We ran DFT-r2SCAN on the (221) YB4 surface in P4/mbm, No. 127 and found that its specific surface energy is 2.0 J/m2.

We ran DFT-r2SCAN on the (111) Zr3SnO8 surface in P-43m, No. 215 and found that its specific surface energy is 1.3 J/m2.

When the (01-1) Hf2Zr4SiBr12 surface in P-1, No. 2 is calculated with r2SCAN+rVV10, the specific surface energy is 0.3 J/m2.

When the (100) surface of AgZn7Ta16O48 in C2/m is calculated with DFT-r2SCAN (remark: may be polar), the specific surface energy is 1.2 J/m2.